First-principles data

According to PBE0@PBE, beta-Si3N4 [P6_3/m, No. 176] has a theoretical largest energy gap near the Fermi level of 6.432 eV and a theoretical HOMO-LUMO gap of 6.432 eV. In the lab, Si3N4 (amorphous) shows a band gap of 5.0 eV (approximate value).
According to PBE+D3(BJ), a freestanding sheet of CuSnO2 [P4mm, No. 99] (1-layer slab) has an energy of cleavage of 0.36 J/m².
At the PBE0 level, a freestanding sheet of ordered Cd0.5Mg0.5Cl2 [C2/m, No. 12] (1-layer slab) shows a theoretical bandgap energy of 6.39 eV.
At the DFT (PBE) level, a neutral vacant C site (Va_C) in AgMo2KC2 [P-6m2, No. 187] (24-atom simulation cell, with respect to the elemental phases) shows a defect formation energy of 0.94 eV.
According to DFT (PBEsol), a (110)-oriented surface of zinc blende TaC (slab thickness = 8.4 Å) has an electron work function of 4.19 eV. Experiment gives TaC (Fm-3m) a work function of 3.8 eV.
According to AM05, a (001)-oriented surface of BeAu [P2_13, No. 198] (slab thickness = 9.3 Å) has an electron work function of 4.92 eV.
According to PBE0@PBE, Cl replacing O (Cl_O) (site 4 of 5) in La2Si2O7 [P2_1/m, No. 11] (1 in every 28 substituted) has a theoretical largest energy gap near the Fermi level of 5.822 eV, a theoretical HOMO-LUMO gap of 1.599 eV, a total spin moment per cell of 0.999 Bohr magnetons and a highest spin moment of any atom of 0.129 Bohr magnetons.
At the HSE06@PBE level, N replacing O (N_O) (site 1 of 2) in InYO3 [R32, No. 155] (1 in every 18 substituted) shows a theoretical HOMO-LUMO gap of 1.995 eV, a total spin moment per cell of 1 Bohr magnetons and a highest spin moment of any atom of 0.270 Bohr magnetons.
At the HSE06 hybrid DFT level, a (11-20)-oriented surface of ZnPbSSe [P3m1, No. 156] (slab thickness = 3.9 Å) (remark: doubtful: the cells may differ in a second way, such as a distortion that only some of them made, so their differences needn't come from the stated change) shows an electron affinity χ of 2.28 eV.
According to DFT (PBEsol), MoHfCN [P3m1, No. 156] has a mean density of states in a window of roughly ±0.4 eV centred on E_F of 0.363 states/eV per atom.
According to DFT (PBE), a (001)-oriented surface of W2VSi6 [Fmmm, No. 69] (slab thickness = 13.6 Å) has a theoretical bandgap energy of 0.00 eV.
At the DFT (PBEsol) level, Cd2HgS2Te [P3m1] shows a cell volume per atom of 27.7 Å³ per atom.